First-principles data

| Compound | Case | Functional | Remark | d(Nb–O) between the attacked and leaving atoms [Å] | Nb–Br distance (attacked atom to the molecule's Br) [Å] | Internuclear distance r from the transferred H to the Br of the attacking molecule [Å] | Distance between the leaving O and the transferred H [Å] |
|---|---|---|---|---|---|---|---|
| a-Nb₂O₅ | reaction Nb-O + HBr → Nb-Br + H-O of one molecule with one Nb-O bond, after reaction at a typical 1.94 Å bond between the Nb under attack (7 O neighbors) and the leaving O (2 Nb neighbors, bond angle 166°) | r2SCAN+rVV10 | a learned potential made the glass; other bonds change too; the attacked bond doesn't fully break | 2.17 | 2.74 | 3.22 | 1.00 |